Computed values

| Crystal | Symmetry | Theory | Rigidity modulus [GPa] | Elastic modulus [GPa] |
|---|---|---|---|---|
| orthorhombic Cu₅CoSc₆O₁₃ | Amm2 | r2SCAN+U | 49 | 132 |
| hexagonal Re₃IrN | P-6m2 | DFT-r2SCAN | 198 | 511 |
| Y6Co13Cu5 | R-3m | DFT-r2SCAN | 33 | 90 |
| Ti6Fe7Zn5 | P63/mmc | DFT-r2SCAN | 80 | 200 |
| MnRu4AlB2 | P-6m2 | DFT-r2SCAN | 124 | 314 |
| NbCoB | Pmma | DFT-r2SCAN | 165 | 407 |
| monoclinic Mo₃B₄O₁₅ | Pm | DFT-r2SCAN | 28 | 63 |
| rhombohedral AlAsF₆ | R-3 | r2SCAN+rVV10 | 38 | 86 |
| monoclinic molybdenum(IV) fluoride | P2₁/c | r2SCAN+U+rVV10 | 23 | 56 |
| trigonal Tl₂WO₆ | P321 | r2SCAN+rVV10 | 29 | 80 |
| orthorhombic Ni₂Mn₃O₈ | Pmn2₁ | DFT-r2SCAN | 76 | 200 |
| pyrochlore Ca₂Os₂O₇ | - | DFT-r2SCAN | 98 | 247 |
| Cu3Ti2Ru2O12 | Pn-3 | r2SCAN+U | 114 | 294 |
| rhombohedral Ta₆Ni₇Sn₇ | R3 | DFT-r2SCAN | 79 | 201 |
| triclinic BeMoSiO₆ | P1 | DFT-r2SCAN | 35 | 83 |
| tetragonal Fe₅ZnAl₉ | I4 | DFT-r2SCAN | 90 | 216 |
| rhombohedral iron(III) oxide-hydroxide | R3m | r2SCAN+U+rVV10 | 40 | 107 |
| tetragonal KCuFeO₂F₂ | P4/nmm | r2SCAN+U | 32 | 84 |
| cubic Sr₂AuTl | Fm-3m | DFT-r2SCAN | 15 | 41 |
| orthorhombic FeOsO₄ | P2₁2₁2 | r2SCAN+U | 94 | 246 |
| MgBe8P6 | P2/c | DFT-r2SCAN | 69 | 164 |
| rhombohedral K₂CaY₂Te₅ | R3m | r2SCAN+rVV10 | 20 | 49 |
| monoclinic KMnMoO₄F | C2/c | DFT-r2SCAN | 28 | 70 |
| orthorhombic Y₂Fe₃Si₄ | Cmcm | DFT-r2SCAN | 70 | 176 |